rhombohedral As₂Te₃, atomically thin sheet, layer count 3
functional: MS2
mean electron mass: 0.06 m_e

LaAu4 (space group I4/mmm), (001) surface, 9.7 Å film
functional: r2SCAN+SOC
density of states within about 0.2 eV of the Fermi level: 0.370 states/eV per atom